Simulation summary

| Compound | Symmetry | Case | Method | Remark | Result |
|---|---|---|---|---|---|
| diamond cubic Si | Fd-3m | Au on Si's site next to Ga on Si's site, charge 0, spin 1, about C3v symmetry, nucleus: Si with 4 Si at 2.35 to 2.36 Å, 7.72 Å from the atom with the most spin, mean of 6 alike | PBEsol on HSE06 geometries | the ground state is unsure | net spin within the atom's Voronoi cell 0.015 electrons |
| monoclinic HfO2 | P21/c | Sn on Hf's site next to W on Hf's site, charge +1, spin 1/2, about C1 symmetry, nucleus: W with 7 O at 1.93 to 2.21 Å, part of the defect and with the most spin | PBEsol on HSE06 geometries | - | net spin within the atom's Voronoi cell 0.677 electrons |
| α-quartz SiO2(10-10) with 7.6 vicinal SiOH/nm² | - | gain peak (mostly the umbrella of CH3 bonded to Si) in the infrared difference spectrum (after less before, reacting groups only, field normal to the surface, 20 cm-1 line width) of the step O-H* + SiMe3(NMe2) → O-SiMe3* + HNMe2, 1.3 nm² per periodic cell | r2SCAN+rVV10 | such values missed their lab check in r2SCAN+rVV10; the product may have lower forms | vibrational frequency in the harmonic approximation 1277 cm^-1 |